Formula & Case & Functional & Remark & Mean differential reaction energy over the range from zero to this coverage [eV] \\
\hline
initially bare rutile SnO2(110), after replacing 7.0 O per nm² by S & reaction O(surface) + 1/2 S2(g) → S(surface) + 1/2 O2(g), 1.29 nm² cell & rev-vdW-DF2//r²SCAN+rVV10 & not checked against measurements; sensitive to the slab's thickness & 1.21 \\